First-principles data

Crystal; Case; Theory; Remark; Average length of the stretching bonds [Å]
a-SiO₂ terminated by OH at an areal density of 4.1 nm⁻²; "band of the antisymmetric C-H stretch of CH2 bonded to C and N (the lower in wavenumber of 2 such; one mode per cell) at the reacting site before the step O-H* + (O)2Hf(NEtMe)2* → (O)3Hf(NEtMe)* + HNEtMe (earlier: Hf(NEtMe)4 binds at O-H and loses NEtMe as HNEtMe, then the grafted group loses NEtMe as HNEtMe to another O-H), 1.5 nm² cell"; rev-vdW-DF2; one small patch, and a learned potential made the glass; 1.111